First-principles data

Al₈PdSc₂ in P4/mmm, #123 | r2SCAN meta-GGA | principal component of the electric field gradient at the scandium site -0.11 ×10²¹ V/m² | scandium electric field gradient (EFG) asymmetry parameter 0.00 | magnitude of e²qQ/h at the Sc site 0.612 MHz | max. NQR freq. (Sc) 0.131 MHz | principal component of the electric field gradient at the palladium site 2.05 ×10²¹ V/m² | palladium electric field gradient (EFG) asymmetry parameter 0.00
NpAgKS₃ in Cmcm, #63 | r2SCAN meta-GGA | principal component of the electric field gradient at the potassium site 0.58 ×10²¹ V/m² | potassium electric field gradient (EFG) asymmetry parameter 0.26 | magnitude of e²qQ/h at the K site 0.844 MHz | max. NQR freq. (K) 0.427 MHz | principal component of the electric field gradient at the silver site -4.70 ×10²¹ V/m² | silver electric field gradient (EFG) asymmetry parameter 0.16
NpAlBa₂S₆ in Fm-3m, #225 | r2SCAN meta-GGA | principal component of the electric field gradient at the barium site 0.00 ×10²¹ V/m² | principal component of the electric field gradient at the aluminum site 0.00 ×10²¹ V/m² | principal component of the electric field gradient at the neptunium site 0.00 ×10²¹ V/m² | principal component of the electric field gradient at the sulfur site 3.12 ×10²¹ V/m² | sulfur electric field gradient (EFG) asymmetry parameter 0.00 | magnitude of e²qQ/h at the S site 5.24 MHz
In₃MgBa₂ in Cm, #8 | r2SCAN meta-GGA | principal component of the electric field gradient at the magnesium site 0.57 ×10²¹ V/m² | magnesium electric field gradient (EFG) asymmetry parameter 0.01 | magnitude of e²qQ/h at the Mg site 2.73 MHz | max. NQR freq. (Mg) 0.819 MHz
CdOH in C2/m, #12 | r2SCAN+rVV10 | principal component of the electric field gradient at the cadmium site -16.7 ×10²¹ V/m² | cadmium electric field gradient (EFG) asymmetry parameter 0.55 | principal component of the electric field gradient at the oxygen site 11.2 ×10²¹ V/m² | oxygen electric field gradient (EFG) asymmetry parameter 0.03 | magnitude of e²qQ/h at the O site 6.92 MHz | max. NQR freq. (O) 2.07 MHz
RbCsGeTe₂Se in C2/m, #12 | r2SCAN+rVV10 | principal component of the electric field gradient at the selenium site -34.5 ×10²¹ V/m² | selenium electric field gradient (EFG) asymmetry parameter 0.40
CrSnS2 in C2/m | r2SCAN meta-GGA | principal component of the electric field gradient at the chromium site 0.77 ×10²¹ V/m² | chromium electric field gradient (EFG) asymmetry parameter 0.52 | magnitude of e²qQ/h at the Cr site 2.79 MHz | max. NQR freq. (Cr) 1.46 MHz | principal component of the electric field gradient at the tin site 4.23 ×10²¹ V/m² | tin electric field gradient (EFG) asymmetry parameter 0.36
CaYPd6 in P4/mmm | r2SCAN meta-GGA | principal component of the electric field gradient at the calcium site 0.09 ×10²¹ V/m² | calcium electric field gradient (EFG) asymmetry parameter 0.00 | magnitude of e²qQ/h at the Ca site 0.093 MHz | max. NQR freq. (Ca) 0.020 MHz | principal component of the electric field gradient at the yttrium site -0.18 ×10²¹ V/m² | yttrium electric field gradient (EFG) asymmetry parameter 0.00
Ga₂ZnAuY in I-4m2, #119 | r2SCAN meta-GGA | principal component of the electric field gradient at the gallium site -0.75 ×10²¹ V/m² | gallium electric field gradient (EFG) asymmetry parameter 0.20 | magnitude of e²qQ/h at the Ga site 3.08 MHz | max. NQR freq. (Ga) 1.55 MHz
K3Tl2NpS6 in C2/m | r2SCAN+rVV10 | principal component of the electric field gradient at the thallium site 2.17 ×10²¹ V/m² | thallium electric field gradient (EFG) asymmetry parameter 0.73
CsBC3ClF9 in P213 | r2SCAN meta-GGA | principal component of the electric field gradient at the cesium site 0.134 ×10²¹ V/m² | cesium electric field gradient (EFG) asymmetry parameter 0.00 | magnitude of e²qQ/h at the Cs site 0.011 MHz | max. NQR freq. (Cs) 0.002 MHz | principal component of the electric field gradient at the boron site 1.75 ×10²¹ V/m² | boron electric field gradient (EFG) asymmetry parameter 0.00
C₁₄H₈I₂ in C2/c, #15 | r2SCAN+rVV10 | principal component of the electric field gradient at the iodine site 111 ×10²¹ V/m² | iodine electric field gradient (EFG) asymmetry parameter 0.15 | magnitude of e²qQ/h at the I site 1853 MHz | max. NQR freq. (I) 553 MHz
CoNi₂Li₃O₆ in C2/m, #12 | r2SCAN+U | principal component of the electric field gradient at the nickel site -7.74 ×10²¹ V/m² | nickel electric field gradient (EFG) asymmetry parameter 0.13 | magnitude of e²qQ/h at the Ni site 30.3 MHz | max. NQR freq. (Ni) 15.2 MHz | principal component of the electric field gradient at the cobalt site 3.97 ×10²¹ V/m² | cobalt electric field gradient (EFG) asymmetry parameter 0.26
WTa₂O₆ in P4₂/mnm, #136 | r2SCAN+U | principal component of the electric field gradient at the tantalum site 6.41 ×10²¹ V/m² | tantalum electric field gradient (EFG) asymmetry parameter 0.37 | magnitude of e²qQ/h at the Ta site 491 MHz | max. NQR freq. (Ta) 104 MHz | principal component of the electric field gradient at the tungsten site 16.0 ×10²¹ V/m² | tungsten electric field gradient (EFG) asymmetry parameter 0.14
BiCa₃P in R-3c, #167 | r2SCAN+rVV10 | principal component of the electric field gradient at the calcium site -6.12 ×10²¹ V/m² | calcium electric field gradient (EFG) asymmetry parameter 0.32 | magnitude of e²qQ/h at the Ca site 6.04 MHz | max. NQR freq. (Ca) 1.28 MHz | principal component of the electric field gradient at the bismuth site 15.0 ×10²¹ V/m² | bismuth electric field gradient (EFG) asymmetry parameter 0.00
SrCu2In5 in Immm | r2SCAN meta-GGA | principal component of the electric field gradient at the strontium site 2.15 ×10²¹ V/m² | strontium electric field gradient (EFG) asymmetry parameter 0.47 | magnitude of e²qQ/h at the Sr site 15.8 MHz | max. NQR freq. (Sr) 2.59 MHz | principal component of the electric field gradient at the copper site 1.12 ×10²¹ V/m² | copper electric field gradient (EFG) asymmetry parameter 0.21